First-principles data

Q: What does GGA-PBEsol give for an ordered Sn0.5Ge0.5Te(110) slab in P4/mmm (d_slab = 6.1 Å)?
A: The surface energy is 0.18 J/m².

Q: What does GGA-PBE give for Fe2CoNi in Pmmm?
A: The density of states within about 0.2 eV of the Fermi level is 1.006 states/eV per atom, the spin polarisation near the Fermi level is -66.46 % and the largest spin moment on one atom is 2.623 μB.